1. monoclinic HfO2, C interstitial defect (C_i), N↑ − N↓ equivalent to 1 μB at q = -3 and 0 μB at q = -4, higher-lying local minimum at q = -4: HSE06 (remark: one charge is never the lowest (negative U); the same atoms are lower as another defect; such barriers missed their lab check, and real ones can be far lower) height of the crossing point above the initial-state minimum in the configuration coordinate diagram, electron capture at q = -3 0.00 eV, activation barrier for capture of an electron at charge -3, Marcus model 0.00 eV